Calculated properties

1. interstitial O in amorphous InGaZnO4 (cooled at 270 K/ps): HSE06 (relaxed in HSE06) (remark: a learned potential made the glass; not checked against measurements, and a related check on crystals missed) standard deviation over sites of the effective correlation energy U 0.46 eV